{"compound": "ferroelectric orthorhombic HfO₂", "system": "(Ta(Hf) + La(Hf)) complex, charge +1, spin 1/2, about C1 symmetry, nucleus: O with 1 O at 2.07 Å and 4 Hf at 2.19 to 2.32 Å, 2.07 Å from the atom with the most spin", "method": "r2SCAN on HSE06 geometries", "remark": "a lower, rearranged state exists; the electron may be partly the host's own", "electric quadrupole interaction constant eQV_zz/h of O-17 [MHz]": -5.92, "N↑ − N↓ in the atom's Voronoi cell [electrons]": 0.384}
{"compound": "wurtzite ZnO", "space_group": "P6₃mc", "system": "(Si(Zn) + Cu(Zn)) complex, charge +2, spin 1/2, about C1 symmetry, nucleus: O with 1 Cu at 1.89 Å and 3 Zn at 1.96 to 2.01 Å, 1.89 Å from the atom with the most spin", "method": "r2SCAN on HSE06 geometries", "electric quadrupole interaction constant eQV_zz/h of O-17 [MHz]": -2.50, "N↑ − N↓ in the atom's Voronoi cell [electrons]": 0.124}
{"compound": "α-quartz SiO₂", "system": "(S(O) + Hf(Si)) complex, charge +1, spin 1/2, about C1 symmetry, nucleus: O with 2 Si at 1.62 Å, 3.25 Å from the atom with the most spin", "method": "r2SCAN on HSE06 geometries", "electric quadrupole interaction constant eQV_zz/h of O-17 [MHz]": -5.12, "N↑ − N↓ in the atom's Voronoi cell [electrons]": 0.019}
{"compound": "B1 MgO", "system": "point defect Os(Mg), charge +2, spin 1, about D4h symmetry, nucleus: O with 6 Mg at 2.09 to 2.13 Å, 3.62 Å from the atom with the most spin, mean of 8 alike", "method": "r2SCAN on HSE06 geometries", "electric quadrupole interaction constant eQV_zz/h of O-17 [MHz]": 0.08, "N↑ − N↓ in the atom's Voronoi cell [electrons]": 0.001}